Simulation summary

| Compound | Space group | Case | Functional | Remark | Result |
|---|---|---|---|---|---|
| zinc-blende gallium monoarsenide | F-43m | C replacing As, charge -1, Td symmetry, local vibrational mode: the only one, 3-fold degenerate | r²SCAN | - | harmonic vibrational frequency 561 cm⁻¹; harmonic mode frequency ω (64-site supercell, Brillouin zone sampled at one point) 564 cm⁻¹; harmonic LVM frequency (defect carbon as ¹³C instead of ¹²C) 540 cm⁻¹ |
| an isolated pair of neutral Cr and Te atoms | - | lowest electronic state found, classical scattering by the repulsive part of the potential, by centre-of-mass energy | scalar-relativistic r2SCAN | not checked against measurements | transport cross section at 100 eV 4.64 Å²; transport cross section at 300 eV 2.86 Å²; transport cross section at 1000 eV 1.48 Å²; transport cross section at 3000 eV 0.773 Å² |
| dehydrated amorphous SiO$_{2}$ surface exposing strained silicon atoms and bearing 1.4 free OH groups per square nanometer | - | C atom (bonded to 2 H, O and C) of intact adsorbed SiMe3(OEt), coverage 0.69 per nm² | PBEsol ΔSCF on r2SCAN+rVV10 geometries | not checked against measurements; one small patch, and a learned potential made the glass; the surface is metastable, as it has a lower form | core-level C 1s binding-energy shift (relative to C bonded to 2 H, O and C in gaseous SiMe3(OEt)) 0.84 eV |
| freestanding ZrO$_{2}$ membrane with (100) faces and 8 cation layers, derived from the cubic Fm-3m polymorph | - | bare, held to its symmetry | r2SCAN on r2SCAN+rVV10 geometries | not checked against measurements | relative energy of the parent bulk polymorph, referenced to bulk monoclinic P21/c 167.6 meV per cation |
| H$_{3}$PO$_{4}$-assisted hydrolysis of the Si–N bond in the silicon nitride cluster model Si(OH)$_{3}$-NH$_{2}$ in aqueous solution | - | 3 further explicit waters, etchant at 1 mol/L, associative path | LC-ωPBE-D3(BJ)/SMD//B3LYP-D4 | this method missed its lab check; ωB97M-V's Si-N barriers are far below those from measured etch rates | ΔG‡ at 25 °C (maximum rise in G from the reactants or any prior on- or off-path minimum) 52.7 kJ mol⁻¹; log10 of the reaction rate per bond in 1/s from the Eyring equation at 25 °C with 1 M etchant 3.6 |
| gas-phase dissociative ionization e⁻ + Si(allyl)Cl3 → Si(allyl)Cl2⁺ + Cl + 2 e⁻ | - | - | PBE0-D3(BJ)//ωB97X-D3(BJ) | not checked against measurements | thermochemical reaction threshold ΔE(0 K) 11.68 eV |
| gaseous SiCl2(OSiMe3) | - | name: dichloro(trimethylsiloxo)silicon | ωB97M-V//ωB97X-D3(BJ) | not checked against measurements | first vertical ionization energy 8.50 eV; AIE 6.85 eV; vertical electron affinity 1.48 eV; AEA 2.67 eV; vertical photodetachment energy of the anion 3.61 eV |
| amorphous HfO$_{2}$ with a surface OH density of 6.7 nm⁻² | - | C atom (in CO2; bonded to 2 O, and to O of the surface) of reacted CO2 (turned into CHO3 (with OH from the slab, on Hf)), coverage 0.84 per nm² | r2SCAN ΔSCF on r2SCAN+rVV10 geometries | its lab check passed, but had no case like this; one small patch, and a learned potential made the glass; other products may be lower; less sure, as electrons probably drifted into a level that the hole pulls down | C 1s BE (vs. E$_{vac}$ of the adsorbate-free surface, one-point calibration to experiment) 294.15 eV |